Simulation summary

We ran rSCAN on Al substituting for Si (Al_{Si}) in BaIr₄Si₄ [I4/m, tetragonal] (1 in 12) and found that its near-Fermi-level density of states (DOS, window half-width ≈ 0.4 eV) is 0.265 states/eV per atom. We ran SevenNet-l3i5 (machine-learned potential) on vanadium substituting for Mo in TaNbMoCr [F4̄3m, cubic] (1 in 8) and found that its energy of substitution is 0.16 eV.